| Compound | Symmetry | Case | Method | Computed E$_{gap}$ [eV] | observed |
|---|---|---|---|---|---|
| (11$\bar{2}$0) MgCd$_{2}$S$_{2}$Te surface | P3m1, no. 156 | 6.4 Å thick film | HISS+SOC | 2.8 | - |
| Hf$_{4}$SSe$_{6}$Te | Cm, no. 8 | - | r2SCAN+D3(BJ) | 0.4 | - |
| MgZnO2 | Pna21 | (100) surface, 8.5 Å film | r2SCAN | 2.5 | Mg0.5Zn0.5O (alloy): band gap = 4.5 eV (film, metastable solid solution) |
| (10$\bar{1}$0) TiPd$_{7}$Cu$_{4}$ surface | P$\bar{3}$m1, no. 164 | 11.1 Å thick film | HSE06 | 0.0 | - |
| (001) TaIrSi surface | Pnma, no. 62 | 7.3 Å thick film | HSE06 | 0.0 | - |
| B2 ScAl | Pm$\bar{3}$m, no. 221 | - | HSE03 | 0.0 | - |
| GdGa$_{2}$ | P6/mmm, no. 191 | - | HSEsol | 0.0 | - |
| LaNiGe | P6$_{3}$/mmc, no. 194 | - | HSE06 | 0.0 | - |
| (100) MgPd$_{8}$ surface | I4/mmm, no. 139 | 12.4 Å thick film | r2SCAN+SOC | 0.0 | - |
| Ag3Al7 | C2/m | (110) surface, 11.5 Å film | HSEsol | 0.0 | - |
| InGa$_{3}$AsPSb$_{2}$ | I2$_{1}$2$_{1}$2$_{1}$, no. 24 | - | LDA | 0.0 | - |
| (100) YRuSi surface | P4/nmm, no. 129 | 18.7 Å thick film | r2SCAN+SOC | 0.0 | - |